Simulation summary

[DFT-r2SCAN] MgNiGa (Imma): net magnetization = 0.00 μ_B/atom
[DFT-PBE] LiYTe2 (P2_1/m): net magnetization = 0.00 μ_B/atom
[DFT-r2SCAN] PtBe (P2_13): net magnetization = 0.00 μ_B/atom
[DFT-r2SCAN] Sc3Co2NiC3 (Ama2): net magnetization = 0.06 μ_B/atom
[DFT-r2SCAN] HfTi4MnSb2 (I4/mcm) (remark: the magnetic order is undecided): net magnetization = 0.06 μ_B/atom
[DFT-r2SCAN] TlV2Se2F (P4/mmm): net magnetization = 0.00 μ_B/atom
[r2SCAN+rVV10] LaMoF7 (Pmmn): net magnetization = 0.00 μ_B/atom
[DFT-r2SCAN] K6BiSb (Fm-3m): net magnetization = 0.00 μ_B/atom
[DFT-HSE06] Ag3TaTe4 (P-43m): net magnetization = 0.00 μ_B/atom
[DFT-PBE] Ag2ScAlO4 (C2/c): net magnetization = 0.00 μ_B/atom
[DFT-r2SCAN] CeIn (Pm-3m): net magnetization = 0.48 μ_B/atom
[DFT-HSE06] BaSrMgWO6 (F-43m): net magnetization = 0.00 μ_B/atom
[DFT-r2SCAN] Sc2Co3Si (P6_3/mmc): net magnetization = 0.00 μ_B/atom
[DFT-r2SCAN] Rh3CdB (Pm-3m): net magnetization = 0.00 μ_B/atom
[DFT-r2SCAN] MgFeGe2 (Cmcm): net magnetization = 0.00 μ_B/atom
[r2SCAN+rVV10] Rb3Mg4Sb5O18 (P321): net magnetization = 0.00 μ_B/atom